First-principles data

C₂MoNZr₂ (space group No. 156)
functional: PW91
density of states within about 0.2 eV of the Fermi energy: 0.368 states/eV per atom

Ge2Si (space group I4/mmm)
functional: r2SCAN meta-GGA
remark: doubtful
density of states within about 0.2 eV of the Fermi energy: 0.407 states/eV per atom

GeN₂Sr (space group No. 129)
functional: AM05
remark: doubtful
density of states within about 0.2 eV of the Fermi energy: 0.190 states/eV per atom

Pt3SSe4Te (space group Cm)
functional: PBE+D3(BJ)
density of states within about 0.2 eV of the Fermi energy: 0.434 states/eV per atom

CHfNZr (space group No. 160), (0001) biaxial strain, ε = +1%
functional: PW91
density of states within about 0.2 eV of the Fermi energy: 0.246 states/eV per atom
mean Fermi velocity ⟨v_F⟩: 8.322 10⁵ m/s

Ru₃W (space group No. 10), in the unit cell of WMo₃
functional: GGA-PBE
density of states within about 0.2 eV of the Fermi energy: 0.969 states/eV per atom
mean Fermi velocity ⟨v_F⟩: 3.291 10⁵ m/s

GePdPt₃Si₃ (space group No. 6), (100) biaxial strain, ε = -1%
functional: TPSS
density of states within about 0.2 eV of the Fermi energy: 0.247 states/eV per atom

BiNbO₆Sr₂ (space group No. 123)
functional: r2SCAN+rVV10
density of states within about 0.2 eV of the Fermi energy: 0.122 states/eV per atom